Simulation summary

compound & symmetry & case & method & remark & result \\
\hline
GaF3(01-12) at its fivefold site & - & reaction Ga(CF3COO)2* + F* + CF3COOH(g) → Ga(CF3COO)3* + HF(g) at a top Ga atom (originally bonded to 5 F), 2.01 nm² cell & rev-vdW-DF2//r2SCAN+rVV10 & not checked against measurements; a state may be metastable & ligand uptake energy (negative = exothermic) 0.71 eV \\
reaction Ru(cymene)(tmm)* → Ru(cyclo[C(C(CH3)2)CHCHC(CH3)CHCH])(tmm)* + H* on Ru(0001) precovered with 7.5 O per nm² & - & 1.59 nm² cell, cymene: p-cymene, tmm: trimethylenemethane & rev-vdW-DF2 & the barrier may be too high, as the path starts above the reactants' lowest state & dTS(C-H), breaking bond 1.82 Å; absolute value of the transition-state imaginary frequency, frozen slab 325 cm^-1; total net Bader charge of the adsorbed species in the TS geometry 0.20 e; zero-point energy correction to the forward activation energy -0.22 eV \\
solid Cd(C6H12N2)(Me)2 (C6H12N2 has SMILES C1CN2CCN1CC2) & - & molecular solid, orthorhombic Pnma, 4 formula units per unit cell & rev-vdW-DF2 & this method missed its lab check on differences between like compounds; probably too high, as the crystal has no thermal expansion or disorder; a very soft mode may overstate the entropy and pressure & entropy change on sublimation at 298 K and 1 bar 207 J/(mol K) \\
AuAl2 & Fm-3m & indium on the gold site (In_{Au}) & PBEsol on r2SCAN geometries & not checked against measurements & dissolution energy of In with elemental bulk In and Au as reference states 2.26 eV \\
cubic Y2O3 & - & nickel on the yttrium site (Ni_{Y}), charge -2, spin 1/2, on the Y site with 6 O at a mean 2.28 Å, about C1 symmetry, nucleus: O with 1 Ni at 2.06 Å and 3 Y at 2.22 to 2.29 Å, 2.06 Å from the atom with the most spin & PBEsol on HSE06 geometries & - & ¹⁷O A_iso -28.1 MHz; axial component of the ¹⁷O hyperfine tensor, (A∥ − A_iso)/2 -7.81 MHz; ¹⁷O nuclear quadrupole coupling e²Qq/h -3.08 MHz; integrated spin magnetization in the atom's Voronoi volume 0.045 electrons \\
gaseous MgHEt & - & name: ethylhydridomagnesium & binary-encounter-Bethe (BEB) theory on G0W0 levels//ωB97X-D3(BJ) & not checked against measurements & Maxwellian electron-impact ionization rate coefficient at Te = 2 eV 4.8e-16 m³/s; Maxwellian electron-impact ionization rate coefficient at Te = 3 eV 3.4e-15 m³/s; Maxwellian electron-impact ionization rate coefficient at Te = 5 eV 1.9e-14 m³/s; Maxwellian electron-impact ionization rate coefficient at Te = 10 eV 8.5e-14 m³/s \\
reaction SiF* + H* → HF* + Si* on Si-terminated ZrSi2(021) (axes c < a < b) & - & - & rev-vdW-DF2 & not checked against measurements & energy of reaction with all species adsorbed separately 1.63 eV \\
In-Ga-O in the amorphous phase (In:Ga at. ratio 1:2) & - & 108 O atoms, defect-free quenched configuration #3 & r²SCAN & not checked against measurements; a learned potential made the glass & site-to-site standard deviation of the initial-state oxygen 1s core-level shift 0.41 eV; lowest O 1s binding energy relative to the mean over O atoms (initial state) -0.81 eV; max. initial-state O 1s BE shift (vs. the mean of these O atoms) 1.06 eV \\
hydrogen-free a-SiOC containing 9 at.% carbon (Si42C10O64 cell) & - & reaction Si-O + H2S → Si-SH + H-O of one molecule with one Si-O bond, attack at Si 4-fold coordinated by O, leaving O 2-fold coordinated by Si with a 133° bond angle, one 1.67 Å bond chosen for low TS and product energies & r2SCAN on r2SCAN+rVV10 geometries & not checked against measurements; the glass is a bond-switching model & energy of the molecular precursor state relative to the gas-phase molecule plus the empty glass -0.21 eV \\
a-In2O3 & - & O atom (bonded to 4 In; 3.26 Å from the defect) at an O vacancy holding one H (charge +1; as H on metal; the missing O was bonded to 4 In; nearest metals In at 2.3 Å, In at 2.4 Å, In at 2.5 Å, In at 2.6 Å and In at 3.5 Å) & HSE06 on r2SCAN geometries & such values missed their lab check; a learned potential made the glass & ¹⁷O NMR quadrupolar coupling parameter C_Q -0.63 MHz \\
NbN & P-6m2 & potassium diffusing by the vacancy mechanism, replacing niobium, with a niobium-site vacancy as its partner & r²SCAN & not checked against measurements; a structure wasn't relaxed in its final electronic state & solute–vacancy binding enthalpy at 0 K (positive when the pair is bound) 0.82 eV \\
amorphous InGaZnO4 & - & O atom (bonded to 2 In, 1 Ga and 1 Zn; 3.65 Å from the defect) at an O vacancy with one H 2.3 Å away (charge -1; as H on metal; the missing O was bonded to 1 In and 2 Ga; the metals nearest to the vacant site are Ga at 1.5 Å, Zn at 1.6 Å, Zn at 2.3 Å, Ga at 2.5 Å and Ga at 3.0 Å) & HSE06 on r2SCAN geometries & such values missed their lab check; a learned potential made the glass; metals trap two of the electrons, and in HSE06 such forms are almost never as stable as charge +1 & ¹⁷O NMR quadrupolar coupling parameter C_Q -1.26 MHz \\
NH2/NH-terminated β-Si3N4(0001) (6.0 NH2 nm⁻², 6.0 NH nm⁻²) & - & band of the rock of NH2 bonded to Si (one mode per cell) at the reacting site before the step N-HfCl3* + N2H4 → N-HfCl2(NHNH2)* + HCl (earlier: HfCl4 binds at N-H and loses Cl as HCl), 1.5 nm² surface cell & r2SCAN+rVV10 & such values missed their lab check in r2SCAN+rVV10; less sure, as it couples to atoms that were held & harmonic frequency ω 811 cm^-1; harmonic band position after H → D exchange 687 cm^-1 \\
α-quartz SiO2 & P3221 & carbon on the oxygen site adjacent to a missing oxygen atom (C_{O}–v_{O}), total magnetic moment 0 μB for q = +2 and 1 μB for q = +1 & DD-r2SCAN & an unsure charge correction; such values missed their lab check & vertical emission energy for recombination of a conduction band electron with the defect in charge state +2 6.63 eV; vertical optical transition energy for electron ionization at q = +1 9.27 eV; Eem^vert (h⁺ capture, initial q = +1) 1.31 eV; vertical photoionization energy for hole emission from charge state +2 3.95 eV \\
gas-phase proton-transfer reaction Ga(CH3O)2(CH3) + CH3OH → Ga(CH3O)3 + CH4 & - & - & transition-state theory with Eckart tunneling on PBE0-D3(BJ)//ωB97X-D3(BJ) & the same calculation in ωB97M-V missed its lab check on rates & base-10 logarithm of the limiting high-pressure rate constant k∞ in cm³ molecule⁻¹ s⁻¹ at 100 °C -22.6; base-10 logarithm of the limiting high-pressure rate constant k∞ in cm³ molecule⁻¹ s⁻¹ at 200 °C -21.1; base-10 logarithm of the limiting high-pressure rate constant k∞ in cm³ molecule⁻¹ s⁻¹ at 300 °C -20.0; base-10 logarithm of the limiting high-pressure rate constant k∞ in cm³ molecule⁻¹ s⁻¹ at 400 °C -19.1 \\
a-Al2O3 (7.2 OH/nm²) & - & C atom (bonded to 3 H and C; one of 12 alike) of intact adsorbed Hf(OtBu)4, adsorbed at a surface density of 0.45 × 10¹⁴ per cm² & HSE06 ΔSCF on r2SCAN+rVV10 geometries & its lab check passed, but had no case like this; one small patch, and a learned potential made the glass; the surface is metastable, as it has a lower form; partly dissociated, with a bond stretched by over 18%; a bond of the surface opens & C 1s BE (vs. E_vac of the adsorbate-free surface, one-point calibration to experiment) 289.54 eV \\
fluorinated monoclinic HfO2(-111), with 18.3 F per nm² & - & reaction HfCl2* + F* + SiCl4(g) → HfCl3* + SiFCl3(g) at a top Hf atom (originally bonded to 6 F; already out on the surface, 6.3 Å from its lattice site), in a rebuilt form of the surface, 1.31 nm² cell & rev-vdW-DF2//r2SCAN+rVV10 & not checked against measurements; the surface has many rebuilt forms, and lower ones may exist; the surface is metastable, as it has a lower form & ligand uptake energy (negative = exothermic) -0.21 eV \\
clean Si-Co-Si trilayer-terminated CoSi2(111) & - & surface Co atom (bonded to 7 Si, and to Cl of the adsorbate; 0.4 Å below the adsorbate-free surface's top heavy atom) beside intact adsorbed WOCl4, adsorbed at a surface density of 0.91 × 10¹⁴ per cm² & r2SCAN ΔSCF on r2SCAN+rVV10 geometries & its lab check passed, but had no case like this; partly dissociated, with a bond stretched by over 18%; at best metastable, as a reacted form is lower & ΔEB(Co 2p3/2) relative to the substrate line -0.27 eV; Co 2p3/2 initial-state shift vs. the substrate line -0.03 eV; final-state contribution to the Co 2p3/2 core-level shift relative to the substrate peak -0.24 eV \\
amorphous Si52N56H16 (a model of Si-rich SiN:H at 13 at.% H concentration) & - & reaction Si-N + HBr → Si-Br + H-N of one molecule with one Si-N bond, local geometry of one bond chosen for a low-lying saddle point: length 1.78 Å, target Si attached to 3 N and 1 Si, departing N attached to 3 Si at 103° and 113° relative to the bond & PBE0-D3(BJ) on r2SCAN+rVV10 geometries & barely checked against measurements; the glass is a bond-switching model; probably about 0.2 eV too low, to judge by coupled cluster on molecules; next to no barrier is left with zero-point energy; the attacked bond doesn't fully break & Ea (from the molecule's lowest state next to the bond) 0.09 eV \\
C interstitial near the nitrided SiO2/4H-SiC interface on the polar (0001) and (000-1) faces & - & 0.4 Å into the 4H-SiC from interface 1, the Si face, (0001), of 4H-SiC against nitrided SiO2, bonded to 4 Si at charge +2, bonded to 4 Si at charge -2 & HISS & one site in one model; the defect moves or rebonds away from this site; the same calculation in HSE06 missed its lab check & disproportionation energy U_eff for 2 D^q → D^(q+1) + D^(q−1), q = 0 1.03 eV; disproportionation energy U_eff for 2 D^q → D^(q+1) + D^(q−1), q = -1 0.66 eV \\
Si/Ti-terminated Ti5Si3(0001) with one Si atom 2.6 Å below the surface replaced by Mg & - & - & BEEF-vdW on rescaled rev-vdW-DF2 geometries & the same calculation in rev-vdW-DF2 missed its lab check on pure metals; run without spin, though it may be magnetic & ΔE_sub (Mg from Mg(s), Si to Si(s)) 3.24 eV \\
the reaction AlCpCl2* → AlCl2* + (Cp)* on Al/Cu-terminated θ-CuAl2(101) & - & - & rev-vdW-DF2 & this method puts whole depositions too far uphill & energy of reaction with all species adsorbed separately 0.21 eV \\
bare MgO(100) surface & - & C atom (bonded to 3 H and C; one of 2 alike) of intact adsorbed AlMe2(OiPr), adsorbed at a surface density of 0.71 × 10¹⁴ per cm² & PBEsol ΔSCF on r2SCAN+rVV10 geometries & not checked against measurements & ΔEB(C 1s) vs. C bonded to 3 H and C in AlMe2(OiPr)(g) -1.02 eV \\
Ir(CH2CHCH2)3(ads) → Ir(CH2CHCH2)2(ads) + CH2CHCH2(ads) on O-covered Ir(111), initial O coverage 7.4 atoms nm⁻² & - & supercell area of 1.61 nm² & harmonic transition-state theory on r2SCAN+rVV10//rev-vdW-DF2 & the same calculation in rev-vdW-DF2 missed its lab check on clean surfaces' barriers; any barrier to entering the layer is left out; may be too fast, as any rise to the separated fragments isn't counted & decadic logarithm of the reactive sticking coefficient at 300 °C in the absence of blocking by the layer 0.0 \\